When CoHfP in #62 is calculated with DFT-r2SCAN, the root-mean-square displacement of hafnium atoms along a at 298 K is 0.052 Å, the b-axis RMS displacement of Hf at 298 K is 0.057 Å, the √⟨u_c²⟩ of Hf at 298 K is 0.052 Å, the root-mean-square displacement of cobalt atoms along a at 298 K is 0.062 Å, the b-axis RMS displacement of Co at 298 K is 0.060 Å and the √⟨u_c²⟩ of Co at 298 K is 0.063 Å.
When GaInZnO₄ in #160 is calculated with DFT-r2SCAN, the √⟨u_c²⟩ of Zn at 298 K is 0.078 Å, the rms thermal displacement of Zn atoms normal to the c axis at 298 K is 0.080 Å, the √⟨u_c²⟩ of In at 298 K is 0.084 Å, the rms thermal displacement of In atoms normal to the c axis at 298 K is 0.059 Å, the √⟨u_c²⟩ of Ga at 298 K is 0.066 Å and the rms thermal displacement of Ga atoms normal to the c axis at 298 K is 0.062 Å.
We ran r2SCAN+U on GaMnBaF₇ in #15 and found that its root-mean-square displacement of gallium atoms along a at 298 K is 0.090 Å, its b-axis RMS displacement of Ga at 298 K is 0.084 Å, its √⟨u_c²⟩ of Ga at 298 K is 0.083 Å, its root-mean-square displacement of fluorine atoms along a at 298 K is 0.128 Å, its b-axis RMS displacement of F at 298 K is 0.120 Å and its √⟨u_c²⟩ of F at 298 K is 0.122 Å.
When Ca2Sb in I4/mmm is calculated with r2SCAN+rVV10, the √⟨u_c²⟩ of Ca at 298 K is 0.104 Å, the rms thermal displacement of Ca atoms normal to the c axis at 298 K is 0.113 Å, the √⟨u_c²⟩ of Sb at 298 K is 0.086 Å and the rms thermal displacement of Sb atoms normal to the c axis at 298 K is 0.101 Å.
We ran DFT-r2SCAN on CaTa4O11 in P6322 and found that its √⟨u_c²⟩ of Ca at 298 K is 0.094 Å, its rms thermal displacement of Ca atoms normal to the c axis at 298 K is 0.087 Å, its √⟨u_c²⟩ of Ta at 298 K is 0.054 Å, its rms thermal displacement of Ta atoms normal to the c axis at 298 K is 0.064 Å, its √⟨u_c²⟩ of O at 298 K is 0.079 Å and its rms thermal displacement of O atoms normal to the c axis at 298 K is 0.083 Å.
When MoSrSbO₆ in #163 is calculated with r2SCAN+U, the √⟨u_c²⟩ of Sr at 298 K is 0.083 Å, the rms thermal displacement of Sr atoms normal to the c axis at 298 K is 0.104 Å, the √⟨u_c²⟩ of Mo at 298 K is 0.090 Å, the rms thermal displacement of Mo atoms normal to the c axis at 298 K is 0.072 Å, the √⟨u_c²⟩ of Sb at 298 K is 0.090 Å and the rms thermal displacement of Sb atoms normal to the c axis at 298 K is 0.070 Å.
When SrGaPO in P63mc is calculated with DFT-r2SCAN, the √⟨u_c²⟩ of O at 298 K is 0.086 Å and the rms thermal displacement of O atoms normal to the c axis at 298 K is 0.097 Å.
When BiPtSbO6 in P-31c is calculated with DFT-r2SCAN, the √⟨u_c²⟩ of Bi at 298 K is 0.074 Å, the rms thermal displacement of Bi atoms normal to the c axis at 298 K is 0.076 Å, the √⟨u_c²⟩ of Pt at 298 K is 0.067 Å, the rms thermal displacement of Pt atoms normal to the c axis at 298 K is 0.053 Å, the √⟨u_c²⟩ of Sb at 298 K is 0.072 Å and the rms thermal displacement of Sb atoms normal to the c axis at 298 K is 0.056 Å.
When MgZrPt2Bi2 in I-42d is calculated with DFT-r2SCAN, the √⟨u_c²⟩ of Bi at 298 K is 0.075 Å and the rms thermal displacement of Bi atoms normal to the c axis at 298 K is 0.076 Å.
We ran DFT-r2SCAN on CaO in P63/mmc and found that its √⟨u_c²⟩ of Ca at 298 K is 0.071 Å, its rms thermal displacement of Ca atoms normal to the c axis at 298 K is 0.084 Å, its √⟨u_c²⟩ of O at 298 K is 0.078 Å and its rms thermal displacement of O atoms normal to the c axis at 298 K is 0.092 Å.
When EuCl₃ in #11 is calculated with r2SCAN+rVV10, the root-mean-square displacement of europium atoms along a at 298 K is 0.113 Å, the b-axis RMS displacement of Eu at 298 K is 0.095 Å, the √⟨u_c²⟩ of Eu at 298 K is 0.109 Å, the root-mean-square displacement of chlorine atoms along a at 298 K is 0.117 Å, the b-axis RMS displacement of Cl at 298 K is 0.116 Å and the √⟨u_c²⟩ of Cl at 298 K is 0.116 Å.
We ran DFT-r2SCAN on alpha-AlNaH₄ and found that its √⟨u_c²⟩ of Na at 298 K is 0.151 Å, its rms thermal displacement of Na atoms normal to the c axis at 298 K is 0.157 Å, its √⟨u_c²⟩ of Al at 298 K is 0.139 Å, its rms thermal displacement of Al atoms normal to the c axis at 298 K is 0.120 Å, its √⟨u_c²⟩ of H at 298 K is 0.190 Å and its rms thermal displacement of H atoms normal to the c axis at 298 K is 0.184 Å.
When AlTa₃P₆O₂₄ in #146 is calculated with DFT-r2SCAN, the √⟨u_c²⟩ of O at 298 K is 0.114 Å and the rms thermal displacement of O atoms normal to the c axis at 298 K is 0.112 Å.
We ran r2SCAN+U+rVV10 on Fe₂(C₂O₄)(HPO₄)₂·2H₂O in #2 and found that its root-mean-square displacement of oxygen atoms along a at 298 K is 0.119 Å, its b-axis RMS displacement of O at 298 K is 0.115 Å and its √⟨u_c²⟩ of O at 298 K is 0.113 Å.
We ran r2SCAN+rVV10 on NpI₃ in #63 and found that its root-mean-square displacement of neptunium atoms along a at 298 K is 0.098 Å, its b-axis RMS displacement of Np at 298 K is 0.131 Å, its √⟨u_c²⟩ of Np at 298 K is 0.116 Å, its root-mean-square displacement of iodine atoms along a at 298 K is 0.119 Å, its b-axis RMS displacement of I at 298 K is 0.129 Å and its √⟨u_c²⟩ of I at 298 K is 0.124 Å.
We ran DFT-r2SCAN on AgY₃SiS₇ in #173 and found that its √⟨u_c²⟩ of Ag at 298 K is 0.126 Å, its rms thermal displacement of Ag atoms normal to the c axis at 298 K is 0.096 Å, its √⟨u_c²⟩ of Y at 298 K is 0.092 Å, its rms thermal displacement of Y atoms normal to the c axis at 298 K is 0.090 Å, its √⟨u_c²⟩ of Si at 298 K is 0.072 Å and its rms thermal displacement of Si atoms normal to the c axis at 298 K is 0.084 Å.